Simulation summary

| Compound | Symmetry | Case | Method | Remark | Formation energy relative to that of off-center F on Al's site, at the 2a Al site [eV] |
|---|---|---|---|---|---|
| Al₃Ru₂ | I4/mmm, #139 | F at a vacancy of Ru near Ru on Al's site, replacing one 2a Al atom | RPBE | not checked against measurements | -1.72 |